{"formula": "Hf1 O8 Si2 Sn1", "sg": "P2/m", "xc": "PET-OMAD-S+D3(BJ) (machine-learned potential)", "bulk modulus [GPa]": 253}